DFT results

ZrScP [Pnma, no. 62]; r²SCAN; hydrostatic bulk modulus 121 GPa
Ba3As2O [Pbam, no. 55]; r²SCAN+rVV10; hydrostatic bulk modulus 38.5 GPa